Computed values

We ran rev-vdW-DF2 on *OH → *H + *O on Ru(0001), O precoverage 7.9 atoms/nm² (supercell area of 1.02 nm²) and found that its r(O···H) of the scissile bond in the transition structure is 1.33 Å, its absolute value of the transition-state imaginary frequency, frozen slab is 1359 cm-1, its net Bader charge of the adsorbate at the transition state is -0.57 e and its ZPE correction to the forward barrier is -0.14 eV.